Calculated properties

Formula, Space group, Case, Method, Remark, Result, expt.
stillwellite-type BaBPO5, -, "C_O, 6c site (0.14, 0.32, 0.96), most favorable growth conditions for this defect", r²SCAN with HSE06 band edges, -, formation energy at the VBM for charge state +2 -0.41 eV, -
La20Fe8C12Te7, #225, -, r2SCAN, -, absolute value of the spin moment μS at the Fe site (SOC included) 2.27 μB, -
BaSb, P-62m, holes, r²SCAN + spin-orbit coupling, "The undoped crystal's own electrons and holes change the coefficient by 10 μV/K or more up to 10¹⁹ per cm³ at 600 K and up to 10²⁰ at 900 K, and the second set's often at heavier doping and lower temperature too. Those values, of which some even have their sign reversed, hang on the gap, and on giving electrons and holes the same relaxation time. r2SCAN usually makes a gap too narrow. HSE06 gives these bands a gap of 0.50 eV", Seebeck coefficient α for a doping density of 1e+21/cm³ at room temperature 22 μV/K, -
hafnium/aluminum nitride (0001) metal-semiconductor junction, -, -, r²SCAN with HSE06 band edges, this method failed its lab check, Schottky barrier height for electrons 3.30 eV; Schottky barrier height for holes 2.31 eV, -
La2MgCo2, #71, -, r2SCAN, -, critical temperature for antiferromagnetic order 193 K; bandwidth of spin-wave excitations 578 meV; maximum magnon propagation speed 100 km s⁻¹; lowest magnon velocity 58 km s⁻¹, -
Sc3Mn3Al7Si5, #194, -, r2SCAN, "The state that began with all its spins parallel has moments of quite other sizes, and lies 6.0 meV per spin above this order in r2SCAN, which is far less than in the model. So its spins don't follow the model, and none of these values can be relied on", mean spins by Hirshfeld partitioning (Mn) 0.60 μB, -
La2Pt4AuGe3, #115, 197Au Mössbauer resonance, r2SCAN, -, Au quadrupole splitting 1.20 mm/s; Vzz(Au) 11.3 ×10²¹ V/m²; gold electric field gradient (EFG) asymmetry parameter 0.00, -
Li, Im-3m, -, AM05, -, incompressibility 13 GPa, "bulk modulus = 11.402 GPa (bcc, 298 K, annealed)"